the reaction RhO(chd)* → Rh(chd)* + O* on Rh(100), chd: 1,3-cyclohexadiene | rev-vdW-DF2 | Rh-O bond length in the transition state (breaking bond): 2.46 Å | ν_imag of the transition state (magnitude, slab frozen): 169 cm⁻¹ | net atomic Bader charges summed over the adsorbate in the transition state: -0.73 e | zero-point energy contribution to the forward activation barrier: -0.03 eV